Computed values

Calculations on La2Ni4CuAs3 [P-4m2, no. 115] with DFT (r2SCAN) yield a mean Bader basin volume (La) of 20.2 Å³, a mean Bader basin volume (Ni) of 13.4 Å³, a mean Bader basin volume (Cu) of 13.8 Å³ and a mean Bader basin volume (As) of 19.4 Å³.
With DFT (r2SCAN), we obtain for IrPt [R-3m, no. 166] a mean Bader basin volume (Ir) of 14.3 Å³ and a mean Bader basin volume (Pt) of 15.2 Å³.
Calculations on LaAgSi2 [Cmcm, no. 63] with DFT (r2SCAN) yield a mean Bader basin volume (La) of 22.1 Å³, a mean Bader basin volume (Ag) of 19.3 Å³ and a mean Bader basin volume (Si) of 20.2 Å³.
With DFT (r2SCAN), we obtain for CaMg3Pd4 [P4/mmm, no. 123] a mean Bader basin volume (Ca) of 12.0 Å³, a mean Bader basin volume (Mg) of 5.9 Å³ and a mean Bader basin volume (Pd) of 26.8 Å³.
Calculations on La2Ni4PdGe3 [P-4m2, no. 115] with DFT (r2SCAN) yield a mean Bader basin volume (La) of 20.4 Å³, a mean Bader basin volume (Ni) of 14.4 Å³, a mean Bader basin volume (Pd) of 18.6 Å³ and a mean Bader basin volume (Ge) of 18.1 Å³.
Calculations on C10H4Br2O3 [P21/c] with r2SCAN+rVV10 yield a mean Bader basin volume (C) of 9.0 Å³, a mean Bader basin volume (H) of 5.7 Å³, a mean Bader basin volume (O) of 16.9 Å³ and a mean Bader basin volume (Br) of 32.6 Å³.
With DFT (r2SCAN), we obtain for Mn4Au2CN [P-3m1, no. 164] a mean Bader basin volume (Mn) of 9.9 Å³, a mean Bader basin volume (Au) of 20.7 Å³, a mean Bader basin volume (C) of 10.7 Å³ and a mean Bader basin volume (N) of 10.7 Å³.
With DFT (r2SCAN), we obtain for VCr2 [I4/mmm, no. 139] a mean Bader basin volume (V) of 11.6 Å³ and a mean Bader basin volume (Cr) of 13.3 Å³.
With r2SCAN+rVV10, we obtain for Ag4AuTe5 [I4/m, no. 87] a mean Bader basin volume (Ag) of 19.5 Å³, a mean Bader basin volume (Au) of 21.7 Å³ and a mean Bader basin volume (Te) of 28.6 Å³.
Calculations on MgBe2Se3 [Cc, no. 9] with DFT (r2SCAN) yield a mean Bader basin volume (Mg) of 6.6 Å³, a mean Bader basin volume (Be) of 2.4 Å³ and a mean Bader basin volume (Se) of 36.0 Å³.
Calculations on Ba [Im-3m, no. 229] with DFT (r2SCAN) yield a mean Bader basin volume (Ba) of 65.0 Å³.
With DFT (r2SCAN), we obtain for Y2Cu7Al [P-4m2, no. 115] a mean Bader basin volume (Y) of 15.4 Å³, a mean Bader basin volume (Cu) of 16.9 Å³ and a mean Bader basin volume (Al) of 10.5 Å³.
With r2SCAN+U, we obtain for RbNiRhF6 [P312, no. 149] a mean Bader basin volume (Rb) of 26.6 Å³, a mean Bader basin volume (Ni) of 9.0 Å³, a mean Bader basin volume (Rh) of 12.1 Å³ and a mean Bader basin volume (F) of 14.8 Å³.
With DFT (r2SCAN), we obtain for SrPd3O6 [Cmmm, no. 65] a mean Bader basin volume (Sr) of 14.8 Å³, a mean Bader basin volume (Pd) of 13.1 Å³ and a mean Bader basin volume (O) of 11.2 Å³.
Calculations on Pt(NH3)4Cl2·4NH3 [P2_1/c, no. 14] with r2SCAN+rVV10 yield a mean Bader basin volume (Pt) of 26.6 Å³, a mean Bader basin volume (N) of 17.1 Å³, a mean Bader basin volume (H) of 3.6 Å³ and a mean Bader basin volume (Cl) of 32.7 Å³.
With r2SCAN+rVV10, we obtain for C13H9AgN4O3 [Cc, no. 9] a mean Bader basin volume (Ag) of 21.6 Å³, a mean Bader basin volume (C) of 9.6 Å³, a mean Bader basin volume (O) of 16.0 Å³, a mean Bader basin volume (N) of 11.2 Å³ and a mean Bader basin volume (H) of 5.8 Å³.
Calculations on LaCuGeN [P4/nmm, no. 129] with DFT (r2SCAN) yield a mean Bader basin volume (La) of 20.3 Å³, a mean Bader basin volume (Cu) of 14.0 Å³, a mean Bader basin volume (Ge) of 16.6 Å³ and a mean Bader basin volume (N) of 15.4 Å³.
With DFT (r2SCAN), we obtain for SrAgGa [C2/m, no. 12] a mean Bader basin volume (Sr) of 20.1 Å³, a mean Bader basin volume (Ag) of 28.1 Å³ and a mean Bader basin volume (Ga) of 26.0 Å³.
With DFT (r2SCAN), we obtain for Ca2Zn2In3 [Cmcm, no. 63] a mean Bader basin volume (Ca) of 15.7 Å³, a mean Bader basin volume (Zn) of 21.5 Å³ and a mean Bader basin volume (In) of 32.9 Å³.
With r2SCAN+U, we obtain for Li6Mn5SbO12 [C2, no. 5] a mean Bader basin volume (Li) of 3.2 Å³, a mean Bader basin volume (Mn) of 8.8 Å³, a mean Bader basin volume (Sb) of 8.9 Å³ and a mean Bader basin volume (O) of 14.9 Å³.
With DFT (r2SCAN), we obtain for CaPtZn3 [Cmcm, no. 63] a mean Bader basin volume (Ca) of 13.9 Å³, a mean Bader basin volume (Pt) of 28.0 Å³ and a mean Bader basin volume (Zn) of 17.0 Å³.
Calculations on MnNiSi [P2_1/m, no. 11] with DFT (r2SCAN) yield a mean Bader basin volume (Mn) of 10.8 Å³, a mean Bader basin volume (Ni) of 12.3 Å³ and a mean Bader basin volume (Si) of 13.1 Å³.
With r2SCAN+rVV10, we obtain for K2LaSbTe4 [P2/m, no. 10] a mean Bader basin volume (K) of 22.7 Å³, a mean Bader basin volume (La) of 23.7 Å³, a mean Bader basin volume (Sb) of 25.9 Å³ and a mean Bader basin volume (Te) of 50.0 Å³.
Calculations on 6H-RbMgCl3 [P63/mmc] with r2SCAN+rVV10 yield a mean Bader basin volume (Rb) of 27.4 Å³, a mean Bader basin volume (Mg) of 5.4 Å³ and a mean Bader basin volume (Cl) of 30.8 Å³.
With DFT (r2SCAN), we obtain for BaIrAl3 [Pm-3m] a mean Bader basin volume (Ba) of 27.9 Å³, a mean Bader basin volume (Ir) of 45.5 Å³ and a mean Bader basin volume (Al) of 13.2 Å³.
With DFT (r2SCAN), we obtain for Mg2Pd9Sb [P4/mmm, no. 123] a mean Bader basin volume (Mg) of 5.4 Å³, a mean Bader basin volume (Pd) of 17.7 Å³ and a mean Bader basin volume (Sb) of 16.6 Å³.
With r2SCAN+rVV10, we obtain for Ag4SnTe5 [I4/m] a mean Bader basin volume (Ag) of 19.8 Å³, a mean Bader basin volume (Sn) of 21.4 Å³ and a mean Bader basin volume (Te) of 30.6 Å³.
Calculations on ScP5 [P2_1/m, no. 11] with DFT (r2SCAN) yield a mean Bader basin volume (Sc) of 11.6 Å³ and a mean Bader basin volume (P) of 20.1 Å³.
With DFT (r2SCAN), we obtain for PdAu2 [C2/m, no. 12] a mean Bader basin volume (Pd) of 15.2 Å³ and a mean Bader basin volume (Au) of 17.3 Å³.
Calculations on La5Ir2In [I4/mcm] with DFT (r2SCAN) yield a mean Bader basin volume (La) of 26.4 Å³, a mean Bader basin volume (Ir) of 30.9 Å³ and a mean Bader basin volume (In) of 43.7 Å³.
With DFT (r2SCAN), we obtain for HfNb2Mo [P4/mmm] a mean Bader basin volume (Hf) of 17.7 Å³, a mean Bader basin volume (Nb) of 18.4 Å³ and a mean Bader basin volume (Mo) of 18.7 Å³.
Calculations on CuAu4 [I4/mmm] with DFT (r2SCAN) yield a mean Bader basin volume (Cu) of 10.8 Å³ and a mean Bader basin volume (Au) of 17.7 Å³.